{"compound": "ZnIn4P4S", "space_group": "R3m", "system": "(11-20) surface, 8.2 Å film", "method": "PET-OMAD-S (machine-learned potential)", "surface energy σ [J/m2]": 0.62}
{"compound": "WRhPt", "space_group": "I4mm", "system": "(100) surface, 6.9 Å film", "method": "MS-PBEl", "remark": "doubtful: it includes the strain energy of another functional's geometry", "surface energy σ [J/m2]": 2.93}
{"compound": "InAl3P4", "space_group": "Cm", "system": "(010) surface, 3.9 Å film", "method": "r²SCAN", "surface energy σ [J/m2]": 0.71}
{"compound": "cadmium mercury sulfide (CdHgS2)", "space_group": "P3m1, No. 156", "system": "(11-20) slab, thickness t = 10.4 Å", "method": "HSE", "remark": "doubtful: it includes the strain energy of another functional's geometry", "surface energy σ [J/m2]": 0.27}
{"compound": "hafnium titanium vanadium nitride (Hf2TiVN4)", "space_group": "R-3m, No. 166", "system": "(11-20) slab, thickness t = 4.6 Å", "method": "GGA-PBEsol", "surface energy σ [J/m2]": 2.91}
{"compound": "BaCo2Ge2", "space_group": "I4/mmm", "system": "(100) surface, 5.9 Å film", "method": "SevenNet-0 (machine-learned potential)", "surface energy σ [J/m2]": 0.71}
{"compound": "zirconium gallium carbide (Zr2GaC)", "space_group": "R-3m, No. 166", "system": "(11-20) slab, thickness t = 4.9 Å", "method": "r²SCAN", "surface energy σ [J/m2]": 2.25}
{"compound": "sodium silver chloride (NaAg2Cl3)", "space_group": "I4/mmm, No. 139", "system": "(1 1 0) slab, thickness t = 11.0 Å", "method": "r2SCAN+rVV10", "surface energy σ [J/m2]": 0.32}
{"compound": "AsCaMgSbSr(1 0 0) surface", "space_group": "Cmc21, No. 36", "system": "thickness t = 4.5 Å", "method": "PET-MAD-S 1.6 (machine-learned potential)", "surface energy σ [J/m2]": 0.75}
{"compound": "CaMgSb2", "space_group": "Pmmn", "system": "(100) surface, 10.9 Å film", "method": "r2SCAN+D3(BJ)", "remark": "doubtful: it includes the strain energy of another functional's geometry", "surface energy σ [J/m2]": 0.94}
{"compound": "zirconium tantalum germanide (Zr2TaGe2)", "space_group": "P4/mbm, No. 127", "system": "(1 0 0) slab, thickness t = 3.5 Å", "method": "WC", "remark": "doubtful: it includes the strain energy of another functional's geometry", "surface energy σ [J/m2]": 2.51}
{"compound": "LaIr2SnSb", "space_group": "P4/nmm", "system": "(100) surface, 6.6 Å film", "method": "HSE", "remark": "doubtful: it includes the strain energy of another functional's geometry", "surface energy σ [J/m2]": 1.25}
{"compound": "D024 ZrPt3", "space_group": "P63/mmc", "system": "(0001) surface, 20.8 Å film", "method": "r2SCAN+D3(BJ)+SOC", "remark": "doubtful: it includes the strain energy of another functional's geometry", "surface energy σ [J/m2]": 2.52}
{"compound": "Hf3TaNi2", "space_group": "Fmm2", "system": "(110) surface, 8.8 Å film", "method": "SevenNet-l3i5 (machine-learned potential)", "surface energy σ [J/m2]": 1.46}
{"compound": "calcium scandium gold telluride (CaScAuTe3)", "space_group": "P21/m, No. 11", "system": "(0 0 1) slab, thickness t = 9.6 Å", "method": "PET-MAD-S 1.6 (machine-learned potential)", "surface energy σ [J/m2]": 0.25}
{"compound": "yttrium nickel germanide (Y2NiGe6)", "space_group": "Amm2, No. 38", "system": "(0 1 0) slab, thickness t = 7.9 Å", "method": "r2SCAN+SOC", "remark": "doubtful: it includes the strain energy of another functional's geometry", "surface energy σ [J/m2]": 1.06}